BEEF-vdW predicts that Cd substituting for Pd in UPd2Si2 (Fmmm) (1 in 12) has a density of states within about 0.4 eV of the Fermi energy of 1.265 states/eV per atom, a net μ_spin per cell of 0.000 Bohr magnetons and a largest local magnetic moment (spin contribution) of 2.220 Bohr magnetons.

PET-OMAD-S (machine-learned potential) predicts that Al3 Cu2 Ta3 (P3m1) has a V/N of 16 Å^3/atom.

BEEF-vdW predicts that Au2 In7 Sr3 (C2/m) (remark: doubtful: it includes the strain energy of another functional's geometry) has a formation energy per atom of -0.4 eV/atom.

LAK gives a neutral Si-on-Ni antisite defect (Si_Ni) (site 1 of 2) in Co1 Ni3 Si8 (Fmmm) (24-atom host supercell, chemical potentials taken from the elemental phases) (remark: doubtful: it includes the strain energy of another functional's geometry) a defect formation enthalpy ΔH_f of 4.0 eV.

PBEsol+U+SOC gives a (10-10) film of GdPdSb (about 8 Å thick, with Pt for the outermost Pd) a workfunction of 4.3 eV.

PBEsol+DMFT gives a (100)-oriented Fe1 Si1 Y1 surface (P4/nmm) (thickness t = 10.0 Å) a computed electronic band gap of 0.0 eV.

LDA predicts that a sheet of Re1 S4 Zr1 (C2/m) (1 layer thick) has a density of states within about 0.2 eV of the Fermi energy of 0.476 states/eV per atom.

r2SCAN+SOC predicts that a neutral Ga vacancy defect (Vac_Ga) in Ga1 La3 O1 (P4/mmm) (25-atom host supercell, chemical potentials taken from the elemental phases) (remark: doubtful: it includes the strain energy of another functional's geometry) has a defect formation enthalpy ΔH_f of 1.2 eV.

MACE-MPA-0 (machine-learned potential) predicts that ZrInSb2 (Amm2) has a modulus of rigidity (Hill average) of 28.17 GPa, a VRH-averaged elastic modulus E of 74.19 GPa, a ν (Hill average) of 0.317, an aggregate compressional wave velocity V_P of 3.755 km s⁻¹, a shear sound speed (polycrystalline) of 1.945 km s⁻¹ and an elastic-constant Debye temperature T_D of 221.5 K.

AM05 predicts that a neutral Ti-on-Cu antisite defect (Ti_Cu) in Cu1 Ti6 Zn1 (P4/mmm) (32-atom host supercell, chemical potentials taken from the elemental phases) (remark: doubtful: it includes the strain energy of another functional's geometry) has a defect formation enthalpy ΔH_f of 0.2 eV.

HSE12 predicts that a (100)-oriented La2 Ni2 Sn1 surface (P4/mbm) (thickness t = 7.5 Å) has a computed electronic band gap of 0.0 eV.

PBEsol gives a (100)-oriented Nb1 Ni1 Rh1 surface (Amm2) (thickness t = 13.5 Å) a computed electronic band gap of 0.0 eV.

HSE06 gives Te substituting for As in In2Al2P3As (Fmm2) (1 in 4) a computed width of the largest electronic gap close to E_F of 1.791 eV and a computed energy gap between occupied and unoccupied states of 0.000 eV.

PBEsol gives a (110)-oriented O5 Ru1 W1 surface (Pmma) (thickness t = 6.7 Å) a density of states within about 0.2 eV of the Fermi energy of 0.375 states/eV per atom.

Measurements on Ga0.2Al0.8Sb (alloy, F-43m) find a band gap of 1.49 eV (300 K, cast ingot, p-type 8.6e17 to 2.8e18 cm-3, optical). r2SCAN gives ordered Ga0.2Al0.8Sb (I-4) a computed width of the largest electronic gap close to E_F of 1.387 eV and a computed energy gap between occupied and unoccupied states of 1.387 eV.

HSE06 predicts that the (110) surface of TaPt2Si3 (Pmc21) (10.0 Å film) (remark: doubtful: it includes the strain energy of another functional's geometry) has a surface energy σ of 2.0 J m-2.

PET-OMAD-S (machine-learned potential) predicts that C2 Ge5 Si1 Sn2 (Cm) has a modulus of rigidity (Hill average) of 39.36 GPa, a VRH-averaged elastic modulus E of 102.3 GPa, a highest Gamma-point phonon wavenumber of the calculated cell of 602.6 cm-1, a mixing energy relative to SnSi3C and SnGe3C in the Cm structure of 17.07 meV/atom, a ν (Hill average) of 0.300 and a H_V (empirical estimate) of 5.943 GPa.

BEEF-vdW gives the (11-20) surface of Sc2SiSe (R-3m) (5.7 Å film) a workfunction of 4.2 eV.

MS0 gives Ge on the Bi site (Ge_Bi) in As1 Bi1 Cs2 Sr2 (P4mm) (1 out of 4) (remark: doubtful: it includes the strain energy of another functional's geometry) a substitutional energy of 2.0 eV.

PET-MAD-S 1.6 (machine-learned potential) predicts that a (10-10)-oriented In3 Pd2 Sc3 surface (P-62m) (thickness t = 6.4 Å) has a surface energy σ of 1.6 J m-2.

PBEsol predicts that the (110) surface of Zr4Ag (I4/m) (15.1 Å film) has a surface energy σ of 2.3 J m-2.

r2SCAN+D3(BJ)+SOC gives a (001)-oriented ordered Hf0.2Ti0.8C surface (I4/m) (thickness t = 8.7 Å) a density of states within about 0.2 eV of the Fermi energy of 0.175 states/eV per atom.

HSE06 gives a (110)-oriented Nb1 Pd1 Si1 surface (Pnma) (thickness t = 9.7 Å) (remark: doubtful: it includes the strain energy of another functional's geometry) a surface energy σ of 2.4 J m-2.

PBEsol+D3 gives Ca1 I1 Mg1 Sb1 (R-3m) (remark: doubtful: it includes the strain energy of another functional's geometry) a formation energy per atom of -1.3 eV/atom.